Calculated properties

CaAs2 (Pnma, no. 62), (001)-oriented surface, 10.4 Å thin film
functional: DFT (r2SCAN)
mean nearest-neighbor separation: 2.670 Å
slab thickness between the outermost nuclei: 8.665 Å
shortest interatomic distance: 2.475 Å

RuIr2Cu2Al4 (I-4m2, no. 119), (100)-oriented surface, 4.0 Å thin film
functional: DFT (r2SCAN)
mean nearest-neighbor separation: 2.424 Å
slab thickness between the outermost nuclei: 3.771 Å
shortest interatomic distance: 2.405 Å

Ta9Nb2 (C2/m, no. 12), (001)-oriented surface, 10.9 Å thin film
functional: DFT (r2SCAN)
mean nearest-neighbor separation: 2.713 Å
slab thickness between the outermost nuclei: 9.839 Å
shortest interatomic distance: 2.566 Å

Cr3Rh4 (I4/mmm, no. 139), (100)-oriented surface, 5.3 Å thin film
functional: DFT (r2SCAN)
remark: doubtful: the cells may differ in a second way, such as a distortion that only some of them made, so their differences needn't come from the stated change
mean nearest-neighbor separation: 2.304 Å
slab thickness between the outermost nuclei: 5.306 Å
shortest interatomic distance: 2.038 Å

CoV (Pm-3m, no. 221), (110)-oriented surface, 10.1 Å thin film
functional: DFT (r2SCAN)
remark: doubtful
mean nearest-neighbor separation: 2.453 Å
slab thickness between the outermost nuclei: 8.217 Å
shortest interatomic distance: 2.393 Å

YNiSiN (P4/nmm, no. 129), (100)-oriented surface, 7.2 Å thin film
functional: DFT (r2SCAN)
mean nearest-neighbor separation: 2.008 Å
slab thickness between the outermost nuclei: 5.798 Å
shortest interatomic distance: 1.744 Å

RhPd8 (I4/mmm, no. 139), (110)-oriented surface, 17.4 Å thin film
functional: DFT (r2SCAN)
mean nearest-neighbor separation: 2.727 Å
slab thickness between the outermost nuclei: 15.48 Å
shortest interatomic distance: 2.704 Å

LaCoSi3 (I4mm, no. 107), (100)-oriented surface, 6.2 Å thin film
functional: DFT (r2SCAN)
mean nearest-neighbor separation: 2.431 Å
slab thickness between the outermost nuclei: 4.215 Å
shortest interatomic distance: 2.196 Å

TiRuRhAl (F-43m, no. 216), (110)-oriented surface, 4.3 Å thin film
functional: DFT (r2SCAN)
mean nearest-neighbor separation: 2.474 Å
slab thickness between the outermost nuclei: 2.226 Å
shortest interatomic distance: 2.419 Å

Ru2Ir2CuAl3 (R-3m), (11-20) surface, 8.4 Å film
functional: DFT (r2SCAN)
mean nearest-neighbor separation: 2.535 Å
slab thickness between the outermost nuclei: 6.429 Å
shortest interatomic distance: 2.518 Å

Y3Pd2Al (P4/mmm), (110) surface, 4.9 Å film
functional: DFT (r2SCAN)
mean nearest-neighbor separation: 2.818 Å
slab thickness between the outermost nuclei: 2.668 Å
shortest interatomic distance: 2.767 Å

CoNiSi (Pnma, no. 62), (001)-oriented surface, 7.0 Å thin film
functional: DFT (PBEsol)
mean nearest-neighbor separation: 2.262 Å
slab thickness between the outermost nuclei: 5.819 Å
shortest interatomic distance: 2.190 Å

BaSn2Te3 (Pmc21, no. 26), (110)-oriented surface, 4.1 Å thin film
functional: hybrid DFT (HSE06)
mean nearest-neighbor separation: 2.989 Å
slab thickness between the outermost nuclei: 3.216 Å
shortest interatomic distance: 2.846 Å

Y2IrNi (P21/m, no. 11), (100)-oriented surface, 5.2 Å thin film
functional: DFT (PBEsol)
mean nearest-neighbor separation: 2.669 Å
slab thickness between the outermost nuclei: 2.912 Å
shortest interatomic distance: 2.468 Å

Y4N2S2Se (C2/m, no. 12), (010)-oriented surface, 5.7 Å thin film
functional: hybrid DFT (HSE06)
mean nearest-neighbor separation: 2.353 Å
slab thickness between the outermost nuclei: 4.281 Å
shortest interatomic distance: 2.074 Å

BaPt3 (R-3m, no. 166), (11-20)-oriented surface, 4.5 Å thin film
functional: DFT (r2SCAN)
mean nearest-neighbor separation: 2.696 Å
slab thickness between the outermost nuclei: 2.253 Å
shortest interatomic distance: 2.603 Å

Ni3Cu (R-3m, no. 166), (11-20)-oriented surface, 4.9 Å thin film
functional: DFT (PBEsol)
mean nearest-neighbor separation: 2.382 Å
slab thickness between the outermost nuclei: 3.649 Å
shortest interatomic distance: 2.361 Å

Fe4PdNi7 (P-1), (001) surface, 18.4 Å film
functional: DFT (r2SCAN)
mean nearest-neighbor separation: 2.440 Å
slab thickness between the outermost nuclei: 16.57 Å
shortest interatomic distance: 2.399 Å

RbBa2TaO5 (Immm, no. 71), (100)-oriented surface, 4.0 Å thin film
functional: hybrid DFT (HSE06)
mean nearest-neighbor separation: 2.177 Å
slab thickness between the outermost nuclei: 4.955 Å
shortest interatomic distance: 1.801 Å

PtTeSe4 (P-1), sheet, 3 layers
functional: rVV10
mean nearest-neighbor separation: 2.628 Å
distance between the outermost atomic planes: 14.93 Å
mean interlayer distance: 5.864 Å

Ta10Ge7 (P-31m, no. 162), (11-20)-oriented surface, 7.7 Å thin film
functional: DFT (r2SCAN)
mean nearest-neighbor separation: 2.610 Å
slab thickness between the outermost nuclei: 7.008 Å
shortest interatomic distance: 2.527 Å

Au3InAl (P21/m), (010) surface, 8.5 Å film
functional: DFT (r2SCAN)
mean nearest-neighbor separation: 2.664 Å
slab thickness between the outermost nuclei: 7.045 Å
shortest interatomic distance: 2.597 Å

Au2Ag7 (P-62m), (10-10) surface, 13.7 Å film
functional: DFT (r2SCAN)
mean nearest-neighbor separation: 2.800 Å
slab thickness between the outermost nuclei: 11.68 Å
shortest interatomic distance: 2.759 Å

YZr5Zn6 (Immm), (001) surface, 21.2 Å film
functional: DFT (r2SCAN)
mean nearest-neighbor separation: 2.864 Å
slab thickness between the outermost nuclei: 19.10 Å
shortest interatomic distance: 2.821 Å